First-principles data

| compound | space group | case | theory | remark | magnetization M [Bohr magnetons per atom] |
|---|---|---|---|---|---|
| Ni8CuAg5 | Amm2 | - | PBEsol | - | 0.31 |
| hexagonal TaWCo4 (10-10) | P6_3mc, #186 | 4.0-Å-thick slab | r²SCAN+rVV10 | - | 1.17 |
| monoclinic FeF2 (110) | C2/m, #12 | 6.5-Å-thick slab | HISS | not the ground state | 1.33 |
| tetragonal Mn2FeCo (100) | I4/mmm, #139 | 6.9-Å-thick slab | PBEsol | doubtful | 0.58 |